1. CF$_{3}$ adsorbed on Ru(0001) precovered with 1 ML H in fcc hollows, adsorbed as the whole molecule, 0.99 per square nanometre: rev-vdW-DF2 (remark: not checked against measurements; at best metastable, as a reacted form is lower in r2SCAN+rVV10) adsorption energy (negative if bound) -1.43 eV
2. Mo(110) with adsorbed CO$_{2}$: optB88-vdW//rev-vdW-DF2 (remark: the same calculation in rev-vdW-DF2 missed its lab check) adsorption energy (negative if bound) -1.54 eV, formation energy (against H2O(g), CH4(g) and H2(g)) 0.33 eV
3. SiMe3(NHSiMe3) adsorbed on bare Si(100), with buckled dimers (p(2×2)), adsorbed as the whole molecule, 0.85 per square nanometre: RPBE-D3//r2SCAN+rVV10 (remark: the same calculation in r2SCAN+rVV10 missed its lab check; at best metastable, as a reacted form is lower in r2SCAN+rVV10) adsorption energy (negative if bound) -0.81 eV
4. AlEt2Cl adsorbed on α-cristobalite SiO2(101) with 4.9 single silanols per nm², adsorbed as the whole molecule, 0.61 per square nanometre: RPBE-D3//r2SCAN+rVV10 (remark: the same calculation in r2SCAN+rVV10 missed its lab check; counts from the monomer, though the vapour can be largely dimers) adsorption energy (negative if bound) -1.23 eV
5. MoOCl$_{4}$ adsorbed on the hydroxylated α-Al$_{2}$O$_{3}$ (0001) surface (15.3 bridging OH nm⁻²), adsorbed as the whole molecule, 0.73 per square nanometre: RPA@PBEsol//r2SCAN+rVV10 (remark: not checked against measurements; a bond of the surface opens) adsorption energy (negative if bound) -0.50 eV
6. CF4 adsorbed on bare monoclinic HfO2(-111), coverage 0.76 per nm², intact: ωB97M-V//r2SCAN+rVV10 (remark: not checked against measurements) adsorption energy (negative if bound) -0.42 eV